Calculated properties

Q: What does DFT (r2SCAN) give for InBiF6 in R-3 (remark: doubtful)?
A: The me* is 0.66 m_0.

Task: estimate the rVV10 result for an atomically thin sheet of orthorhombic SiP2 in Pnma (3 monolayers).
Answer: me* 0.24 m_0

Q: What does LMBJ give for Ti4N4SO in Cm?
A: The me* is 1.16 m_0.

Q: What does DFT-PBEsol give for hexagonal La2O3 in P-3m1 (remark: doubtful)?
A: The me* is 1.35 m_0.

Q: What does mBEEF give for Cd2RbCsP2 in P-3m1?
A: The me* is 0.09 m_0.

Task: estimate the DFT (LDA) result for TlScGeCl6 in P312 (remark: doubtful).
Answer: me* 3.05 m_0

Task: estimate the MS1 result for ScAsTe in Pnma (remark: doubtful: the gap is so narrow that the bands may be inverted).
Answer: me* 0.16 m_0

Q: What does DFT-PBEsol give for Mg5S4Se in I4/mmm (remark: doubtful)?
A: The me* is 0.33 m_0.

Q: What does r2SCAN+rVV10 give for Zn2MgRb2Se4 in C2/m?
A: The me* is 0.22 m_0.

Q: What does DFT (LDA) give for an atomically thin sheet of CuTeSeCl in P2_1/c (2 monolayers) (remark: doubtful)?
A: The me* is 2.95 m_0.

Q: What does DFT (LDA) give for MoWO6 in Pm (remark: doubtful)?
A: The me* is 0.77 m_0.

Q: What does DFT (r2SCAN) give for ZnMg7Hg2Se2Te8 in Cm?
A: The me* is 0.13 m_0.